α-Al2O3, Tc substitutional on Al, charge 0, spin 1, about C1 symmetry, nucleus: Al with 6 O at 1.85 to 1.99 Å, 3.53 Å from the atom with the most spin | DD-PBE0 on HSE06 geometries (remark: the isotropic part lacks core polarization) | isotropic ²⁷Al hyperfine coupling a: 6.10 MHz | axial ²⁷Al hyperfine coupling b (A∥ = a + 2b): 0.81 MHz
wurtzite AlN [P63mc], C on N's site next to S on N's site, charge +1, spin 1/2, about Cs symmetry, nucleus: Al with 3 N at 1.88 to 1.90 Å and 1 C at 1.94 Å, 1.94 Å from the atom with the most spin, mean of 2 alike | r2SCAN on HSE06 geometries (remark: the isotropic part lacks core polarization) | isotropic ²⁷Al hyperfine coupling a: -29.3 MHz | axial ²⁷Al hyperfine coupling b (A∥ = a + 2b): 0.42 MHz
quartz-type GeO2, Al substitutional on Ge paired with a F substitutional on O, charge -1, spin 1/2, about C1 symmetry, nucleus: Al with 3 O at 1.72 to 1.74 Å and 1 F at 1.73 Å, part of the defect, 3.28 Å from the atom with the most spin | r2SCAN on HSE06 geometries (remark: this charge is never the stable one; the isotropic part lacks core polarization) | isotropic ²⁷Al hyperfine coupling a: 1.34 MHz | axial ²⁷Al hyperfine coupling b (A∥ = a + 2b): 0.57 MHz